PET-OMAD-S+D3(BJ) (machine-learned potential) predicts that monoclinic ordered In0.5Ga0.5Se0.5Te0.5 (Cm, #8) has an isotropic shear modulus μ (Hill approximation) of 17.98 GPa, a VRH Young's modulus of 45.69 GPa and a Poisson's ratio (Voigt–Reuss–Hill average) of 0.271.